formula & symmetry & functional & result \\
\hline
Si$_4$TiVZr$_2$ & Pmm2 & PET-OMat-S (machine-learned potential) & E$_{form}$ -0.5 eV per atom \\
Cu6Sb3As & R-3m & r2SCAN meta-GGA & calculated bandgap energy 0.0 eV \\
Au$_2$IrPt & P$\bar{6}$m2 & MACE-MPA-0 (machine-learned potential) & lowest optical phonon frequency at Γ (imaginary shown as negative) 18.57 cm⁻¹ \\
Janus SnSSe & P3m1 & rVV10 & calculated minimum vertical band gap 0.734 eV \\